Computed values

amorphous InGaZnO4 of low density (5.53 g/cm³), In atom (neighbours O at 2.03, 2.14, 2.14 and 2.27 Å; H at 1.87 Å; nearest metal Zn at 3.19 Å; 1.87 Å from the defect) at an O vacancy holding one H (charge 0; as H on metal; the missing O was bonded to 2 In and 1 Zn; nearest metals Zn at 1.9 Å, In at 2.2 Å, In at 2.2 Å, In at 3.2 Å and Zn at 3.2 Å); HSE06 on r²SCAN geometries (remark: not checked against measurements; a learned potential made the glass; it may ionize in a larger cell; this method's Ga and In couplings were 30 to 70% too small in two measured radicals; the isotropic part lacks core polarization; this form is never the stable one in HSE06); a_iso(¹¹⁵In) 163 MHz; weakest principal hyperfine coupling to the indium-115 nucleus 152 MHz; ¹¹⁵In hyperfine interaction along the principal axis of second-strongest coupling 153 MHz; ¹¹⁵In A-tensor principal value (largest by absolute value) 184 MHz